Computed values

## MgBe3S4 (P3m1)
a calculation of effective masses (r2SCAN on HSE06's structure, without spin-orbit coupling) results
remark: or more
hole effective mass in the heaviest direction: 50 mₑ

## Cu3GaAl10O18 (P1)
DFT (r2SCAN) results
remark: or more
hole effective mass in the heaviest direction: 50 mₑ

## tetragonal GaS (No. 84)
r2SCAN+rVV10 results
remark: or more
hole effective mass in the heaviest direction: 50 mₑ

## triclinic Zn8Ge6IrNbO24 (No. 2)
DFT (r2SCAN) results
remark: or more
hole effective mass in the heaviest direction: 50 mₑ

## orthorhombic AlSi2C2N (No. 36)
DFT (r2SCAN) results
hole effective mass in the heaviest direction: 3.79 mₑ
splitting between the top two valence bands at the VBM: 0.06 eV
minimum splitting between the top two valence bands near the VBM: 0.00 eV
abs(Ev↑ − Ev↓): 0.00 eV

## tetragonal Mg2ZnO3 (No. 139)
DFT (r2SCAN) results
remark: or more
hole effective mass in the heaviest direction: 50 mₑ

## tetragonal CdBeSe2 (No. 122)
r2SCAN+rVV10 results
hole effective mass in the heaviest direction: 0.73 mₑ
splitting between the top two valence bands at the VBM: 0.11 eV
minimum splitting between the top two valence bands near the VBM: 0.04 eV
abs(Ev↑ − Ev↓): 0.00 eV

## monoclinic YSnF7 (No. 4)
DFT (r2SCAN) results
remark: or more
hole effective mass in the heaviest direction: 50 mₑ

## tetragonal ordered SrSmGa0.75Al0.25O4 (No. 99)
DFT (r2SCAN) results
remark: or more
hole effective mass in the heaviest direction: 50 mₑ

## monoclinic Mg3Ga4O9 (No. 12)
a calculation of effective masses (r2SCAN on HSE06's structure, without spin-orbit coupling) results
remark: or more
hole effective mass in the heaviest direction: 50 mₑ

## orthorhombic LiGaAlO2N (No. 36)
a calculation of effective masses (r2SCAN on HSE06's structure, without spin-orbit coupling) results
remark: or more
hole effective mass in the heaviest direction: 50 mₑ

## TlGeCl3 (Pna21)
r2SCAN+rVV10 results
hole effective mass in the heaviest direction: 0.95 mₑ
splitting between the top two valence bands at the VBM: 0.65 eV
minimum splitting between the top two valence bands near the VBM: 0.53 eV
abs(Ev↑ − Ev↓): 0.00 eV

## 2H delafossite AgAlO2
DFT (r2SCAN) results
hole effective mass in the heaviest direction: 2.61 mₑ
splitting between the top two valence bands at the VBM: 0.31 eV
minimum splitting between the top two valence bands near the VBM: 0.00 eV
abs(Ev↑ − Ev↓): 0.00 eV

## Zn3Al4O9 (R3m)
a calculation of effective masses (r2SCAN on HSE06's structure, without spin-orbit coupling) results
remark: or more
hole effective mass in the heaviest direction: 50 mₑ

## rhombohedral NaDyO2 (No. 166)
DFT (r2SCAN) results
hole effective mass in the heaviest direction: 4.11 mₑ
splitting between the top two valence bands at the VBM: 0.00 eV
minimum splitting between the top two valence bands near the VBM: 0.00 eV
abs(Ev↑ − Ev↓): 0.00 eV

## orthorhombic ordered Ge0.6875Si0.3125O2 (No. 65)
DFT (r2SCAN) results
remark: or more
hole effective mass in the heaviest direction: 50 mₑ